First-principles data

pristine Ti(0001), ordered monolayer of the thiol C10H5F17S (R-SH → RS* + ½ H2, R = 1H,1H,2H,2H-perfluorodecyl), Γ = 2.25 molecules nm⁻², 1/cell | BEEF-vdW on rev-vdW-DF2 geometries (remark: not checked against measurements; r2SCAN+rVV10's magnetism here may be an artefact) | work function of the unfunctionalized surface: 4.53 eV
uncoated RuO$_2$(110) substrate, ordered monolayer of the carboxylic acid C5H10O2 (R-COOH → RCOO* + H*, R = butyl, H* on a surface anion), Γ = 2.55 molecules nm⁻², 1/cell | optB88-vdW on rev-vdW-DF2 geometries (remark: not checked against measurements; r2SCAN+rVV10's magnetism here may be an artefact; noisy by about 0.05 eV) | work function of the unfunctionalized surface: 5.75 eV